First-principles data

amorphous InGaZnO4 of low density (5.53 g/cm³), O atom (bonded to 2 In and 1 Ga; 3.96 Å from the defect) at an O vacancy (charge 0; the missing O was bonded to 2 In and 2 Zn; nearest metals In at 1.6 Å, In at 1.9 Å, Zn at 2.4 Å, Zn at 3.1 Å and Ga at 3.6 Å) | r²SCAN (remark: such values missed their lab check; a learned potential made the glass) | ¹⁷O C_Q 6.05 MHz | η (EFG) 0.47